Simulation summary

Ti4RuIr3 [Fmmm] / r²SCAN / Ti 3d electron count per atom (filled states): 2.8 / occupied Ti 3d band center relative to the Fermi level: -3.05 eV / Ru 4d electron count per atom (filled states): 7.4 / occupied Ru 4d band center relative to the Fermi level: -3.06 eV / Ir 5d electron count per atom (filled states): 8.0 / occupied Ir 5d band center relative to the Fermi level: -3.89 eV
TiPdIn [P63/mmc] / r²SCAN / In 5p electron count per atom (filled states): 2.5 / occupied In 5p band center relative to the Fermi level: -2.97 eV
orthorhombic BiSb2Sr2 [Immm, No. 71] / r2SCAN+rVV10 / Sb 5p electron count per atom (filled states): 4.1 / occupied Sb 5p band center relative to the Fermi level: -2.23 eV
MnZn6Ga2 [C2/m] / r²SCAN / Ga 4p electron count per atom (filled states): 3.2 / occupied Ga 4p band center relative to the Fermi level: -4.21 eV
triclinic C8H7N3O3S [P-1, No. 2] / r2SCAN+rVV10 / N 2p electron count per atom (filled states): 2.9 / mean energy of the filled nitrogen 2p states measured from the valence band edge: -5.19 eV / S 3p electron count per atom (filled states): 1.5 / mean energy of the filled sulfur 3p states measured from the valence band edge: -7.38 eV
monoclinic C8H8Br4 [P21/c, No. 14] / r2SCAN+rVV10 / C 2p electron count per atom (filled states): 3.1 / H 1s electron count per atom (filled states): 0.7 / mean energy of the filled hydrogen 1s states measured from the valence band edge: -5.29 eV / Br 4p electron count per atom (filled states): 5.0 / mean energy of the filled bromine 4p states measured from the valence band edge: -2.81 eV
rhombohedral AlCa2Ir [R3m, No. 160] / r2SCAN+rVV10 / Ir 5d electron count per atom (filled states): 8.6 / occupied Ir 5d band center relative to the Fermi level: -2.62 eV / Al 3p electron count per atom (filled states): 2.4 / occupied Al 3p band center relative to the Fermi level: -2.98 eV
rhombohedral Co2GaNiSc4 [R-3m, No. 166] / r²SCAN / Sc 3d electron count per atom (filled states): 1.9 / occupied Sc 3d band center relative to the Fermi level: -1.85 eV / Co 3d electron count per atom (filled states): 7.8 / occupied Co 3d band center relative to the Fermi level: -2.05 eV / Ni 3d electron count per atom (filled states): 8.8 / occupied Ni 3d band center relative to the Fermi level: -2.34 eV
Y3Mg2Zn [P4/mmm] / r²SCAN / Y 4d electron count per atom (filled states): 2.5 / occupied Y 4d band center relative to the Fermi level: -1.26 eV / Zn 3d electron count per atom (filled states): 9.9 / occupied Zn 3d band center relative to the Fermi level: -7.11 eV
hexagonal Ge2In3IrLa3 [P-62m, No. 189] / r²SCAN / Ge 4p electron count per atom (filled states): 2.9 / occupied Ge 4p band center relative to the Fermi level: -2.39 eV
triclinic C16H12Br2N4Zn [P-1, No. 2] / r2SCAN+rVV10 / H 1s electron count per atom (filled states): 0.7 / mean energy of the filled hydrogen 1s states measured from the valence band edge: -5.63 eV / Br 4p electron count per atom (filled states): 5.7 / mean energy of the filled bromine 4p states measured from the valence band edge: -0.79 eV
tetragonal Ba2GaPt4Sn3 [P-4m2, No. 115] / r²SCAN / Ga 4p electron count per atom (filled states): 2.2 / occupied Ga 4p band center relative to the Fermi level: -3.09 eV / Sn 5s electron count per atom (filled states): 1.5 / occupied Sn 5s band center relative to the Fermi level: -7.59 eV / Sn 5p electron count per atom (filled states): 2.9 / occupied Sn 5p band center relative to the Fermi level: -3.17 eV
monoclinic Na2O2STi [C2/c, No. 15] / r²SCAN / Ti 3d electron count per atom (filled states): 2.1 / mean energy of the filled titanium 3d states measured from the valence band edge: -3.03 eV / O 2p electron count per atom (filled states): 5.0 / mean energy of the filled oxygen 2p states measured from the valence band edge: -2.64 eV / S 3p electron count per atom (filled states): 5.1 / mean energy of the filled sulfur 3p states measured from the valence band edge: -1.15 eV
ZnPt(CN)4 [P42/mcm] / r²SCAN / Zn 3d electron count per atom (filled states): 9.9 / mean energy of the filled zinc 3d states measured from the valence band edge: -4.21 eV / Pt 5d electron count per atom (filled states): 8.5 / mean energy of the filled platinum 5d states measured from the valence band edge: -1.74 eV / C 2p electron count per atom (filled states): 2.5 / mean energy of the filled carbon 2p states measured from the valence band edge: -2.96 eV
monoclinic InO6V2 [C2, No. 5] / r2SCAN+U / In 5s electron count per atom (filled states): 0.5 / mean energy of the filled indium 5s states measured from the valence band edge: -6.54 eV / In 5p electron count per atom (filled states): 0.6 / mean energy of the filled indium 5p states measured from the valence band edge: -5.13 eV / V 3d electron count per atom (filled states): 2.8 / mean energy of the filled vanadium 3d states measured from the valence band edge: -4.37 eV
Y2In3SnTe6 [C2/m] / r2SCAN+rVV10 / Sn 5p electron count per atom (filled states): 1.9 / Te 5s electron count per atom (filled states): 1.7 / occupied Te 5s band center relative to the Fermi level: -11.17 eV / Te 5p electron count per atom (filled states): 4.4 / occupied Te 5p band center relative to the Fermi level: -2.69 eV
rhombohedral AcI6KNa2 [R3, No. 146] / r2SCAN+rVV10 / K 3p electron count per atom (filled states): 6.0 / mean energy of the filled potassium 3p states measured from the valence band edge: -12.38 eV / Ac 6d electron count per atom (filled states): 1.7 / Ac 5f electron count per atom (filled states): 0.5 / mean energy of the filled actinium 5f states measured from the valence band edge: -1.55 eV / I 5p electron count per atom (filled states): 5.5
Pd4CuGa [Cmmm] / r²SCAN / Pd 4d electron count per atom (filled states): 9.4 / occupied Pd 4d band center relative to the Fermi level: -2.73 eV / Cu 3d electron count per atom (filled states): 9.7 / occupied Cu 3d band center relative to the Fermi level: -2.36 eV / Ga 4s electron count per atom (filled states): 1.2 / occupied Ga 4s band center relative to the Fermi level: -7.21 eV
monoclinic GeS2TeY4 [P2/m, No. 10] / r²SCAN / Y 4d electron count per atom (filled states): 2.1 / Ge 4s electron count per atom (filled states): 1.3 / occupied Ge 4s band center relative to the Fermi level: -8.47 eV / Ge 4p electron count per atom (filled states): 3.3 / occupied Ge 4p band center relative to the Fermi level: -1.98 eV / Te 5s electron count per atom (filled states): 1.6
LiNiAcF6 [P312] / r2SCAN+U / Ni 3d electron count per atom (filled states): 8.1 / mean energy of the filled nickel 3d states measured from the valence band edge: -1.36 eV / Ac 6d electron count per atom (filled states): 0.8 / mean energy of the filled actinium 6d states measured from the valence band edge: -3.24 eV / Ac 5f electron count per atom (filled states): 0.4 / mean energy of the filled actinium 5f states measured from the valence band edge: -2.72 eV
CuScSnS3 [Pnma] / r²SCAN / S 3p electron count per atom (filled states): 4.8 / mean energy of the filled sulfur 3p states measured from the valence band edge: -3.44 eV
orthorhombic AuRu2Sc8 [Imm2, No. 44] / r²SCAN / Sc 3d electron count per atom (filled states): 1.9 / occupied Sc 3d band center relative to the Fermi level: -1.41 eV / Ru 4d electron count per atom (filled states): 7.6 / occupied Ru 4d band center relative to the Fermi level: -2.14 eV / Au 5d electron count per atom (filled states): 9.5 / occupied Au 5d band center relative to the Fermi level: -5.24 eV
tetragonal ordered W0.8Mo0.2Cr [P4/mmm, No. 123] / r²SCAN / W 5d electron count per atom (filled states): 4.9 / occupied W 5d band center relative to the Fermi level: -3.12 eV / Mo 4d electron count per atom (filled states): 5.2 / occupied Mo 4d band center relative to the Fermi level: -2.98 eV / Cr 3d electron count per atom (filled states): 5.2 / occupied Cr 3d band center relative to the Fermi level: -2.31 eV
MoMnSi [P-62m] / r²SCAN / Mo 4d electron count per atom (filled states): 5.5 / occupied Mo 4d band center relative to the Fermi level: -2.86 eV / Mn 3d electron count per atom (filled states): 5.8 / occupied Mn 3d band center relative to the Fermi level: -2.78 eV / Si 3p electron count per atom (filled states): 3.0 / occupied Si 3p band center relative to the Fermi level: -4.32 eV